First-principles data

r2SCAN run on LiTiNbO5 [I4/m], without spin polarization finished: calculated band gap = 2.7 eV
r2SCAN run on Li8Cu16GaSi7 [Fm-3m] finished: energy of formation = -0.2 eV/atom
PBEsol run on Nb3Sb [Pm-3n] finished: net moment = 0.0 μB/atom
PBEsol run on (100)-oriented AuGa surface [Pnma] finished: work function = 4.5 eV
linear response in r2SCAN run on Ta2V3Ge [P63/mmc] finished: electron-phonon coupling λ = 0.97
r2SCAN+rVV10 run on (001)-oriented Li12B2P3O4(PO4)3 surface [P21] finished: surface energy = 0.3 J/m2
r2SCANh run on Bi2Ti2O7 [P21] finished: volume = 13 Å³/atom
rev-vdW-DF2 run on BiTe2 [P-3m1] finished: energy of formation = -0.1 eV/atom
r2SCAN run on (10-11)-oriented Ba3Hf2TiS9 surface [P63/mmc] finished: surface energy = 0.6 J/m2
r2SCAN+U run on Cr2SnO6 [P42/mnm] finished: calculated band gap = 0.0 eV
r2SCAN run on Ca3MgGeN4 [Pnna] finished: bulk modulus = 90 GPa
r2SCAN run on Pd3BH [R3c] finished: energy of formation = -0.2 eV/atom
r2SCAN run on Sr4Ni3H12 [Im-3m] finished: width of the clear window above the lowest plasmon = 0.28 eV, chroma C* = 31, lightness L* = 35, redness a* = 19, yellowness b* = -25, least plasma energy over polarisations = 3.06 eV
r2SCAN run on (11-1)-oriented Ni3Si2 surface [P21/m], without spin polarization finished: work function = 4.7 eV
HSE06, with r2SCAN's spin-orbit correction run on BiCdO3 [R3], wavelength: 430, thickness: 400, diameter: 20, bias: 0.8, gap: HSE06, bands: semilocal finished: calculated band gap in the photodiode = 1.76 eV
r2SCAN+rVV10 run on ordered MgTe0.5S0.5 [Pna21] finished: hydrostatic piezoelectric coefficient = 0.8 pC/N, least principal strain coefficient in a field along the polar axis = -5.6 pC/N, largest piezoelectric shear coefficient = 15.5 pC/N, largest coupling of a shear thickness vibration = 6.7 %